Calculated properties

## Ru(0001), with a quarter layer of O in hcp hollows (2×2) versus amorphous SiO2 with 4.1 OH per nm², initial uptake of HfCl4 with no inhibitor, precursor at 10 Pa
transition-state theory on r²SCAN+rVV10 (no better than guessing on published processes) results
remark: this method missed its lab check on sticking probabilities; first steps on ideal surfaces, not a film's selectivity; one patch of a glass that a learned potential made; the slab has a lower form; this approach missed its lab check on selectivity; uptake on O-covered Ru may be too high
log10 of the uptake rate on O-covered Ru over that on SiO2 (150 °C): 0.0
log10 of the uptake rate on O-covered Ru over that on SiO2 (250 °C): 0.0
log10 of the uptake rate on O-covered Ru over that on SiO2 (350 °C): 0.0